Simulation summary

AgNiPd3Sn (R3m) by GAM (remark: doubtful: the cell and its end members may not have kept one structure) -> enthalpy of mixing ΔH_mix from the F-43m end members AgNi4Sn and AgPd4Sn 4.016 meV per atom